Calculated properties

AgPtF6 [P-1, triclinic] by r2SCAN and HSE06 → static permittivity 6.5
HfZr3O8 [P-1, triclinic], conduction electrons by r2SCAN with spin–orbit coupling → Seebeck coefficient at 300 K (doping 1e+18 per cm³) -611 μV/K, Seebeck coefficient at 300 K (doping 1e+19 per cm³) -413 μV/K, Seebeck coefficient at 300 K (doping 1e+20 per cm³) -222 μV/K, Seebeck coefficient at 300 K (doping 1e+21 per cm³) -69 μV/K
lithium vanadium pyrophosphate [P2_1, monoclinic] by r2SCAN+U → calculated band gap 1.70 eV
ZrTiSnO6 [P4_2nm, tetragonal] by r2SCAN (remark: without LO-TO splitting) → top optical phonon 780 cm-1
BeGeN2 [Pna21] by r2SCAN → rms displacement at 298 K (Be, a) 0.067 Å, rms displacement at 298 K (Be, b) 0.065 Å, rms displacement at 298 K (Be, c) 0.067 Å, rms displacement at 298 K (Ge, a) 0.049 Å, rms displacement at 298 K (Ge, b) 0.050 Å, rms displacement at 298 K (Ge, c) 0.050 Å
CaAgP3O9 [P-1, triclinic], conduction electrons by HSE06 with spin–orbit coupling → highest power factor over relaxation time (300 K) 3.2 ×10¹⁰ W/(m K² s), highest power factor over relaxation time (600 K) 8.6 ×10¹⁰ W/(m K² s), highest power factor over relaxation time (900 K) 15 ×10¹⁰ W/(m K² s)
KSr(BH4)3 [Pna21] by r2SCAN → mean phonon frequency (K) 85 cm-1, mean phonon frequency (Sr) 104 cm-1, mean phonon frequency (B) 558 cm-1, mean phonon frequency (H) 1294 cm-1
InCr(BF4)F2 [P1] by HSE06 → electronic permittivity 2.42, refractive index 1.55, birefringence 0.161, reflectance below the gap 0.047, electronic polarisability 11.3 Å³ per formula unit
MnCr2Se4 [C2/m, monoclinic] by r2SCAN (remark: without LO-TO splitting) → top optical phonon 281 cm-1
AlB2-type manganese diboride by r2SCAN → percent change of axes for 1 percent of volume (a) 0.24, percent change of axes for 1 percent of volume (c) 0.52
stannite Cu2CdGeTe4, conduction electrons by r2SCAN with spin–orbit coupling (remark: The undoped crystal's own electrons and holes change the coefficient by 10 μV/K or more up to 10¹⁹ per cm³ at 300 K, up to 10¹⁹ at 600 K and up to 10²⁰ at 900 K, and the second set's often at heavier doping and lower temperature too. Those values hang on the gap, and on giving electrons and holes the same relaxation time. r2SCAN usually makes a gap too narrow. HSE06 gives these bands a gap of 0.48 eV) → Seebeck coefficient at 600 K (doping 1e+18 per cm³) -46 μV/K, Seebeck coefficient at 600 K (doping 1e+19 per cm³) -80 μV/K, Seebeck coefficient at 600 K (doping 1e+20 per cm³) -104 μV/K, Seebeck coefficient at 600 K (doping 1e+21 per cm³) -39 μV/K
Y6NiBr10 [P-1, triclinic], conduction electrons by HSE06 with spin–orbit coupling → Seebeck coefficient at 900 K (doping 1e+18 per cm³) -423 μV/K, Seebeck coefficient at 900 K (doping 1e+19 per cm³) -483 μV/K, Seebeck coefficient at 900 K (doping 1e+20 per cm³) -300 μV/K, Seebeck coefficient at 900 K (doping 1e+21 per cm³) -112 μV/K